First-principles data

compound	space group	functional	imaginary part of the dielectric constant due to interband transitions at 0.5 eV	imaginary part of the dielectric constant due to interband transitions at 0.75 eV	imaginary part of the dielectric constant due to interband transitions at 1 eV	imaginary part of the dielectric constant due to interband transitions at 1.25 eV	imaginary part of the dielectric constant due to interband transitions at 1.5 eV	imaginary part of the dielectric constant due to interband transitions at 2 eV
CaCuZn	#44	r²SCAN	65	48	30	24	21	15